Computed values

Formula & Case & Method & Remark & Apparent activation energy relative to the separated neutral site and gas-phase H$_2$O [eV] \\
\hline
a regular Al-O bond near the interface of Al2O3 on Si(001) & 1.8 Å into the amorphous Al2O3 from interface 1, the upper (001) face of Si against Al2O3, total charge 0, reaction: Al-O + H2O → Al-OH + H-O & HISS & one path at one site in one model; an end point may not be fully relaxed; more than one step, with one saddle converged; not checked against measurements & 0.38 \\
regular Hf–O bond near the HfO$_2$/Ge(001) interface & 1.8 Å into the amorphous HfO2 from interface 1, the upper (001) face of Ge against HfO2, total charge 0, reaction: among the atoms of Hf-O + H2O, a step that breaks Ge-Ge, O-Hf, O-Hf, Hf-O and O-H and forms Ge-O, Hf-O, Hf-O and O-H & HSE06 & one path at one site in one model; a more direct path may be much lower; an end point may not be fully relaxed; r2SCAN's zero-point terms may not suit the hybrids; not checked against measurements & 1.11 \\